DFT results

* hexagonal lanthanum sesquioxide, point defect Sᵢ, in the lowest form on its migration path: HSE (remark: a rival form or path lies close; not checked against measurements) lowest principal elastic dipole moment at charge +2 and EF = Ev (positive sign: defect expands the lattice) 9.6 eV, elastic dipole P_mid (intermediate eigenvalue, positive for outward expansion of the crystal), charge +2, EF = VBM 12.5 eV, most positive principal value of the elastic dipole tensor for charge state +2, Fermi level pinned at the VBM (positive for an expansive defect) 22.1 eV
* 4H-carborundum, nearest-neighbor Cᵢ–P_Si pair, in its lowest form at each charge: HSE (remark: the spin is unsure; not checked against measurements) lowest principal elastic dipole moment at charge +1 and EF = Ev (positive sign: defect expands the lattice) 8.2 eV, elastic dipole P_mid (intermediate eigenvalue, positive for outward expansion of the crystal), charge +1, EF = VBM 9.0 eV, most positive principal value of the elastic dipole tensor for charge state +1, Fermi level pinned at the VBM (positive for an expansive defect) 28.2 eV
* α-quartz germanium(IV) oxide, point defect Ruᵢ, in the lowest form on its migration path: DD-r2SCAN (remark: the supercell may bias an open shell's anisotropy; not checked against measurements) lowest principal elastic dipole moment at charge +1 and EF = Ev (positive sign: defect expands the lattice) -0.8 eV, elastic dipole P_mid (intermediate eigenvalue, positive for outward expansion of the crystal), charge +1, EF = VBM 2.0 eV, most positive principal value of the elastic dipole tensor for charge state +1, Fermi level pinned at the VBM (positive for an expansive defect) 8.1 eV
* rutile tin(IV) oxide, point defect Ir_Sn, in its lowest form at each charge: HSE (remark: the supercell may bias an open shell's anisotropy; not checked against measurements) minimum principal component of the elastic dipole tensor for q = 0 (positive = expansive) -6.3 eV, second-largest principal component of the elastic dipole tensor for charge state 0 (positive if the defect expands the lattice) -4.9 eV, highest principal component of the elastic dipole tensor, P_max (charge state 0, positive for expansion of the host) -3.6 eV
* gallium monoarsenide, nearest-neighbor O_As–Ga_As pair, in its lowest form at each charge: DD-r2SCAN lowest principal elastic dipole moment at charge -1 and EF = Ev (positive sign: defect expands the lattice) -9.4 eV, elastic dipole P_mid (intermediate eigenvalue, positive for outward expansion of the crystal), charge -1, EF = VBM -8.1 eV, most positive principal value of the elastic dipole tensor for charge state -1, Fermi level pinned at the VBM (positive for an expansive defect) 1.1 eV
* bixbyite In2O3 (Ia-3), C on O's site next to Ti on In's site, in its lowest form at each charge: r²SCAN (remark: the supercell may bias an open shell's anisotropy; not checked against measurements) lowest principal elastic dipole moment at charge +2 and EF = Ev (positive sign: defect expands the lattice) -2.8 eV, elastic dipole P_mid (intermediate eigenvalue, positive for outward expansion of the crystal), charge +2, EF = VBM -0.5 eV, most positive principal value of the elastic dipole tensor for charge state +2, Fermi level pinned at the VBM (positive for an expansive defect) 5.0 eV
* CuAu-I ordered InGaAs2 (P-4m2), Pd on Ga's site, an ordered alloy, in its lowest form at each charge: r²SCAN (remark: the spin is unsure; not checked against measurements) minimum principal component of the elastic dipole tensor for q = 0 (positive = expansive) -5.6 eV, second-largest principal component of the elastic dipole tensor for charge state 0 (positive if the defect expands the lattice) -2.1 eV, highest principal component of the elastic dipole tensor, P_max (charge state 0, positive for expansion of the host) 4.7 eV
* cubic calcium difluoride, point defect Alᵢ, in the lowest form on its migration path: GGA-PBEsol (remark: a rival form or path lies close; not checked against measurements) lowest principal elastic dipole moment at charge +1 and EF = Ev (positive sign: defect expands the lattice) 11.3 eV, elastic dipole P_mid (intermediate eigenvalue, positive for outward expansion of the crystal), charge +1, EF = VBM 11.3 eV, most positive principal value of the elastic dipole tensor for charge state +1, Fermi level pinned at the VBM (positive for an expansive defect) 15.3 eV
* diamond (carbon), nearest-neighbor S_C–S_C pair, in its lowest form at each charge: r²SCAN lowest principal elastic dipole moment at charge +1 and EF = Ev (positive sign: defect expands the lattice) 28.8 eV, elastic dipole P_mid (intermediate eigenvalue, positive for outward expansion of the crystal), charge +1, EF = VBM 32.5 eV, most positive principal value of the elastic dipole tensor for charge state +1, Fermi level pinned at the VBM (positive for an expansive defect) 72.3 eV
* zircon-type hafnium(IV) silicate, nearest-neighbor Ti_Hf–F_O pair, in its lowest form at each charge: r²SCAN (remark: the supercell may bias an open shell's anisotropy; not checked against measurements) minimum principal component of the elastic dipole tensor for q = 0 (positive = expansive) -5.1 eV, second-largest principal component of the elastic dipole tensor for charge state 0 (positive if the defect expands the lattice) -0.9 eV, highest principal component of the elastic dipole tensor, P_max (charge state 0, positive for expansion of the host) 2.9 eV
* rhombohedral lanthanum aluminium oxide (R3̄c, No. 167), point defect Ni_Al, in its lowest form at each charge: r²SCAN (remark: rough, as the host's stress is far from linear; the supercell may bias an open shell's anisotropy; not checked against measurements) lowest principal elastic dipole moment at charge -1 and EF = Ev (positive sign: defect expands the lattice) 7.9 eV, elastic dipole P_mid (intermediate eigenvalue, positive for outward expansion of the crystal), charge -1, EF = VBM 9.3 eV, most positive principal value of the elastic dipole tensor for charge state -1, Fermi level pinned at the VBM (positive for an expansive defect) 9.3 eV
* monoclinic hafnium(IV) oxide (P2₁/c, No. 14), nearest-neighbor Ta_Hf–Lu_Hf pair, in its lowest form at each charge: HSEsol (remark: the supercell may bias an open shell's anisotropy; not checked against measurements) lowest principal elastic dipole moment at charge -1 and EF = Ev (positive sign: defect expands the lattice) 2.4 eV, elastic dipole P_mid (intermediate eigenvalue, positive for outward expansion of the crystal), charge -1, EF = VBM 3.5 eV, most positive principal value of the elastic dipole tensor for charge state -1, Fermi level pinned at the VBM (positive for an expansive defect) 8.4 eV